Computed values

r2SCAN+U gives monoclinic BaCaCrF7 (111) [P2/c] (terminated by 4 F over 3 F, from the bulk band edges) a valence band maximum below the vacuum level of 7.01 eV.
r2SCAN+rVV10 with HSE06 band edges gives the hydrogen interstitial (H_i) in cubic Rb2PtCl6 [Fm-3m] a zero-phonon line for hole capture in charge state 0 of 1.36 eV, a reorganisation energy λ for hole capture by a centre of charge 0 of 0.74 eV, an average phonon energy for hole capture in charge state 0 of 47 meV, a crossing-point barrier for nonradiative multiphonon hole capture by the center in charge state 0 of 0.13 eV, a photoluminescence peak energy for radiative recombination of a valence-band hole with the defect in charge state 0 of 0.62 eV and an emission linewidth at 300 K for hole capture by the 0 charge state of 0.52 eV.